First-principles data

Formula	System	Method	Remark	Quadrupole interaction constant C_Q of the ⁷¹Ga nucleus [MHz]
am-InGaZnO4	Ga atom (bonded to 5 O; to 4 O without the defect; 3.04 Å from the defect) at interstitial H (charge -1; as H on metal; nearest metals Ga at 1.7 Å, Zn at 1.7 Å, Ga at 3.0 Å, In at 3.3 Å and Ga at 3.4 Å)	HSE06 on r2SCAN geometries	such values missed their lab check; a learned potential made the glass; the structure isn't a minimum in HSE06; usually not the lowest form at this charge	20.3